DFT results

Within r2SCAN+U, ScV(PO4)2 (space group #12) is found to have a shear modulus of 66.8 GPa, a Young's modulus of 167 GPa, a Poisson ratio of 0.25, a density of 3.51 g/cm³, a hydrostatic bulk modulus of 103 GPa and a universal anisotropy index of 0.55.
Within r²SCAN, Sc2MnPd9 (space group #123) is found to have a shear modulus of 57.9 GPa, a Young's modulus of 155 GPa, a Poisson ratio of 0.34, a density of 9.89 g/cm³, a hydrostatic bulk modulus of 159 GPa and a universal anisotropy index of 1.3.